First-principles data

At the SevenNet-0 (machine-learned potential) level, monoclinic barium bismuthate in C2/m, monoclinic shows a formation energy per atom of -1.87 eV per atom. At the PET-OMat-S+D3(BJ) (machine-learned potential) level, Al$_2$B$_3$N$_5$ in Imm2, orthorhombic (at 3 GPa) shows an isotropic average of the lattice thermal conductivity tensor at 300 K of 101.9 W/m-K and a κ$_l$,avg (300 K, no isotope scattering) of 105.4 W/m-K.